Calculated properties

compound & symmetry & system & theory & remark & result \\
\hline
tetragonal Y2SiCrO8 & I-4, tetragonal & constrained to the Y2SiMoO8 lattice & MGGAC & - & effective mass of electrons 3.06 mₑ \\
tetragonal CoZr4N5 & I4/m, tetragonal & FM ordering & vdW-DF2 & doubtful: it includes the strain energy of another functional's geometry & heat of formation -1.5 eV per atom \\